Computed values

At the r2SCAN+D4 level, tetragonal potassium periodate (KIO4) in I41/a, no. 88 shows an ε(0) of 5.7. Experimentally, it has a static permittivity of 5.09 (scheelite structure, polycrystal, 298 K). According to DFT-HSE06, tetragonal BaO2 in I4/mmm has an ε(0) of 15.8. In experiments on it, the static permittivity is 10.7 (298 K, at 2 MHz). According to RPBE, cubic scandium(III) oxide in Ia-3, no. 206 has an ε(0) of 19.6. Experiment gives it a static permittivity of 14 (bixbyite). According to DFT (LDA), NaCl-type barium selenide has an ε(0) of 13.5. Experimentally, it has a static permittivity of 10.7. At the PBE0 level, wolframite-type manganese molybdate shows an ε(0) of 17.2. When MnMoO4 (C2/m) is measured, the static permittivity is 8.5 (ceramic, microwave frequency). At the r2SCAN+rVV10 level, cubic strontium nitrate (Sr(NO3)2) in Pa-3, no. 205 shows an ε(0) of 5.4. Measurements on it find a static permittivity of 5.33 (292 K, at 200 kHz). According to DFT-r2SCAN, BaTi4O9 in Pmmn has an ε(0) of 46.2. Experiment gives it a static permittivity of 38 (ceramic, at 7 GHz). At the DFT (LDA) level, columbite calcium metaniobate shows an ε(0) of 18.8. Experimentally, it has a static permittivity of 22.8 (298 K, component 11, at 5-500 kHz). According to r2SCAN+D3, with HSE06's ε∞, GdFeO3 in Pnma has an ε(0) of 29.6. According to DFT-r2SCAN, zinc-blende indium(III) phosphide in F-43m, no. 216 has an ε(0) of 12.7. When it is measured, the static permittivity is 12.35 (cubic). According to RPBE, trigonal Mn4Nb2O9 in P-3c1, no. 165 has an ε(0) of 27.3. When it is measured, the static permittivity is 16 (at microwave frequency). According to DFT-PBE, orthorhombic BaTm2CuO5 in Pnma, no. 62 has an ε(0) of 21.8. In the lab, BaTm2CuO5 (Pnma) shows a static permittivity of 12.8 (ceramic, at 9.77 GHz). According to r2SCAN+D3, orthorhombic lithium magnesium phosphate (LiMgPO4) in Pnma, no. 62 has an ε(0) of 6.9. When it is measured, the static permittivity is 6.4 (ceramic, sintered at 950 C for 2 h). According to HSE06+D3, sphalerite-type cadmium telluride has an ε(0) of 9.5. In experiments on it, the static permittivity is 10.6 (297 K, from infrared measurement). At the DFT-PBEsol level, orthorhombic bismuth zinc oxyborate (Bi2ZnB2O7) in Pba2, no. 32 shows an ε(0) of 20.4. In experiments on it, the static permittivity is 18.3 (orthorhombic, single crystal, 298 K, component eps33, constant stress). At the DFT-r2SCAN level, orthorhombic strontium thiogallate (SrGa2S4) in Fddd, no. 70 shows an ε(0) of 8.7. When it is measured, the static permittivity is 14 (orthorhombic). At the PBE+D3 level, stibnite Sb2S3 in Pnma shows an ε(0) of 74.8. Experimentally, it has a static permittivity of 180 (along c). At the PBE0 level, rock-salt KCl in Fm-3m shows an ε(0) of 5.2. Experimentally, KCl (Fm-3m) has a static permittivity of 4.64. At the HSEsol level, monoclinic barium pentatitanate (BaTi5O11) in P21/c, no. 14 shows an ε(0) of 41.0. Experimentally, it has a static permittivity of 42 (ceramic, microwave frequency, sintered at 1120 C). At the HSEsol level, orthorhombic gadolinium scandate shows an ε(0) of 23.7. Experiment gives GdScO3 (Pnma) a static permittivity of 21 (orthorhombic perovskite, single crystal, 298 K). According to r2SCAN+rVV10, zinc-blende aluminum arsenide in F-43m, no. 216 has an ε(0) of 10.2. In the lab, it shows a static permittivity of 10.06 (300 K). According to r2SCAN+D4, SrGeO3 in Pm-3m has an ε(0) of 19.8. Experimentally, it has a static permittivity of 100 (perovskite, approximate, powder compact, capacitance at 100 kHz, decompressed high-pressure phase, far-IR reflectivity and capacitance). At the revPBE level, tetragonal lead(II) tungstate shows an ε(0) of 56.8. When it is measured, the static permittivity is 21.4 (ceramic, microwave frequency). According to revPBE+D3, brucite (magnesium dihydroxide) has an ε(0) of 7.8. In the lab, it shows a static permittivity of 8.9 (brucite).